Calculated properties

Q: What does DFT (r2SCAN) give for La₂RhPt₃As₄ (space group P4̄m2)?
A: The unscreened free-carrier plasma energy ħω_p is 3.50 eV, the minimum unscreened plasma energy over polarizations is 2.78 eV, the position of the lowest plasmon resonance is 13.63 eV, the solar absorptance at zero transmittance is 48 %, the luminous transmittance of a 10 nm thick film is 28 % and the hyperbolic spectral bandwidth Δ(ħω) is 0.00 eV.

Task: estimate the r2SCAN+U result for Yb₂Co₃O₈ (space group C2).
Answer: computed E_g 0.5 eV

Q: What does DFT (r2SCAN) give for PdCu₂Ag (space group Cmmm)?
A: The modulus of the copper nuclear quadrupole coupling e²Qq/h is 8.22 MHz, the highest zero-field quadrupole resonance frequency of the Cu nuclei is 4.48 MHz, the Ag-site V_zz is -3.53 ×10²¹ V/m² and the electric field gradient asymmetry η at the silver nucleus is 0.40.

Task: estimate the DFT (r2SCAN) result for Ti₃NbAl₃ (space group P6₃/m).
Answer: Ti 3d PDOS per atom integrated over occupied states 2.9, occupied Ti 3d band centre relative to E_F -1.51 eV, Nb 4d PDOS per atom integrated over occupied states 4.6, occupied Nb 4d band centre relative to E_F -2.01 eV, Al 3p PDOS per atom integrated over occupied states 2.3 and occupied Al 3p band centre relative to E_F -3.14 eV